Formula	Space group	Theory	Density of states within about 0.2 eV of the Fermi level [states/eV per atom]	Mean Fermi velocity [10⁵ m/s]
cubic CdPdNiIn	F-43m, #216	BLYP	0.518	7.256